First-principles data

| Formula | Symmetry | System | Theory | Height above the unrelaxed step edge [Å] | Offset from the unrelaxed step edge towards the lower terrace [Å] | Shortest In-Ru distance [Å] |
|---|---|---|---|---|---|---|
| Ru | No. 194 | indium as a solute on the (0001) face, unreconstructed vicinal (011̄9), alternating A/B steps, avg. terrace width 10.5 Å, substitution site: top-layer Ru at base of close-packed A step (square microfacet), 1 In/8.1 Å of step | PBEsol | -1.63 | 1.71 | 2.68 |